According to HSE, Ba₂PtCu (R3m) has a density of states within about 0.4 eV of the Fermi level of 0.586 states/eV per atom.